When orthorhombic MgHgS2 (Pmn21, no. 31) is calculated with TPSS, the volume is 22.8 Å³/atom.
When stannite Cu2HgSnTe4 is calculated with Hartree-Fock, the calculated band gap is 5.67 eV.